Task: estimate the r2SCAN result for copper aluminum hafnium sulfide (CuAlHfS4) (Imma) (absolute temperature 300 K).
Answer: frequency at 50% cumulative lattice thermal conductivity for 100 nm grains 51 1/cm and frequency at 90% cumulative lattice thermal conductivity for 100 nm grains 167 1/cm

Q: What does r2SCAN+rVV10 give for MnSeS (R3m) (absolute temperature 300 K)?
A: The frequency at 50% cumulative lattice thermal conductivity for 100 nm grains is 86 1/cm and the frequency at 90% cumulative lattice thermal conductivity for 100 nm grains is 136 1/cm.